Calculated properties

* SiCN model cluster SiF₃-N(CH₃)SiH₃ at the second intermediate of its silicon–nitrogen bond cleavage by H₃PO₄ in aqueous medium, 3 further explicit waters, etchant at 1 mol/L, associative path; at this point: adduct: B3LYP-D4/C-PCM internuclear distance of the scissile Si–N bond to the leaving group 1.947 Å, length of the new Si-O bond 1.652 Å, angle between the newly formed bond and the leaving-group bond 91 deg